Simulation summary

gaseous Sn(OH)(acac), name: (acetylacetonato)(hydroxo)tin | ωB97M-V without VV10//ωB97X-D3(BJ) (remark: not checked against measurements) | average static electronic dipole polarizability: 16.9 Å³
reaction AlH2(hfac)* → AlH(hfac)* + H* on Al-terminated θ-CuAl2(001), hfac: hexafluoroacetylacetonate | harmonic transition-state theory on r2SCAN+rVV10//rev-vdW-DF2 (remark: the same calculation in rev-vdW-DF2 missed its lab check on barriers) | log₁₀ of the forward rate constant kf (s⁻¹) at 200 °C: 10.1 | log₁₀ of the forward rate constant kf (s⁻¹) at 300 °C: 10.7 | log₁₀ of the forward rate constant kf (s⁻¹) at 400 °C: 11.1 | lg(k_rev/s⁻¹) at 300 °C, site-normalised, unit coverages: 11.1 | log10 of the fraction of gas-phase collisions with the surface that lead to reaction at 300 °C: 0.0